HfTiZnGa in I-4m2 was studied in PET-OMAD-S (machine-learned potential), where its single-crystal elastic constant C44 equals 85.66 GPa, its Hill-averaged Poisson ratio equals 0.300, its longitudinal sound velocity v_l (polycrystalline) equals 4.497 km s⁻¹, its transverse wave speed c_T in a polycrystalline solid equals 2.402 km s⁻¹ and its Θ_D (elastic) equals 315.1 K.

Within PET-OMat-S (machine-learned potential), ordered In0.5Al0.5S in I4/mcm is found to have a single-crystal elastic constant C44 of 19.82 GPa, a Hill-averaged Poisson ratio of 0.210, a longitudinal sound velocity v_l (polycrystalline) of 4.112 km s⁻¹, a transverse wave speed c_T in a polycrystalline solid of 2.493 km s⁻¹ and a Θ_D (elastic) of 285.5 K.

CoAl3 in P4/mmm was studied in HISS, where its single-crystal elastic constant C44 equals -7.46 GPa.

V2MoIr in P4/mmm was studied in MACE-MPA-0 (machine-learned potential), where its single-crystal elastic constant C44 equals 94.67 GPa, its Hill-averaged Poisson ratio equals 0.327, its longitudinal sound velocity v_l (polycrystalline) equals 5.653 km s⁻¹, its transverse wave speed c_T in a polycrystalline solid equals 2.864 km s⁻¹ and its Θ_D (elastic) equals 394.2 K.

ordered MnS0.2Se0.6Te0.2 in R3m was studied in SevenNet-l3i5 (machine-learned potential) (remark: not the ground state), where its single-crystal elastic constant C44 equals 6.85 GPa, its Hill-averaged Poisson ratio equals 0.424, its longitudinal sound velocity v_l (polycrystalline) equals 3.878 km s⁻¹, its transverse wave speed c_T in a polycrystalline solid equals 1.412 km s⁻¹ and its Θ_D (elastic) equals 160.4 K.

Ti3Mg2 in R-3m was studied in EAM (force field), where its single-crystal elastic constant C44 equals 22.28 GPa, its Hill-averaged Poisson ratio equals 0.407, its longitudinal sound velocity v_l (polycrystalline) equals 6.447 km s⁻¹, its transverse wave speed c_T in a polycrystalline solid equals 2.554 km s⁻¹ and its Θ_D (elastic) equals 320.8 K.

Within MACE-MPA-0 (machine-learned potential), LiAgSO4 in I-4 is found to have a single-crystal elastic constant C44 of 11.15 GPa, a Hill-averaged Poisson ratio of 0.381, a longitudinal sound velocity v_l (polycrystalline) of 4.003 km s⁻¹, a transverse wave speed c_T in a polycrystalline solid of 1.758 km s⁻¹ and a Θ_D (elastic) of 240.6 K.

Within HISS, MgCaAuAg in F-43m is found to have a single-crystal elastic constant C44 of 11.97 GPa, a Hill-averaged Poisson ratio of 0.387, a longitudinal sound velocity v_l (polycrystalline) of 3.177 km s⁻¹, a transverse wave speed c_T in a polycrystalline solid of 1.365 km s⁻¹ and a Θ_D (elastic) of 164.6 K.

CuRh2Pt in I-4m2 was studied in SevenNet-l3i5 (machine-learned potential), where its single-crystal elastic constant C44 equals 89.28 GPa, its Hill-averaged Poisson ratio equals 0.368, its longitudinal sound velocity v_l (polycrystalline) equals 4.582 km s⁻¹, its transverse wave speed c_T in a polycrystalline solid equals 2.094 km s⁻¹ and its Θ_D (elastic) equals 290.3 K.

Within PET-MAD-S 1.6+D3(BJ) (machine-learned potential), Mg2SiTe4 in I-42m is found to have a single-crystal elastic constant C44 of 18.08 GPa, a Hill-averaged Poisson ratio of 0.321, a longitudinal sound velocity v_l (polycrystalline) of 3.106 km s⁻¹, a transverse wave speed c_T in a polycrystalline solid of 1.597 km s⁻¹ and a Θ_D (elastic) of 164.8 K.

BaSrMo2O8 in I-4m2 was studied in PET-MAD-S 1.6 (machine-learned potential), where its single-crystal elastic constant C44 equals 17.31 GPa, its Hill-averaged Poisson ratio equals 0.338, its longitudinal sound velocity v_l (polycrystalline) equals 4.661 km s⁻¹, its transverse wave speed c_T in a polycrystalline solid equals 2.305 km s⁻¹ and its Θ_D (elastic) equals 294.2 K.

Ti2TaW2N5 in P3m1 was studied in MACE-MPA-0 (machine-learned potential), where its single-crystal elastic constant C44 equals 94.90 GPa, its Hill-averaged Poisson ratio equals 0.319, its longitudinal sound velocity v_l (polycrystalline) equals 6.840 km s⁻¹, its transverse wave speed c_T in a polycrystalline solid equals 3.526 km s⁻¹ and its Θ_D (elastic) equals 545.5 K.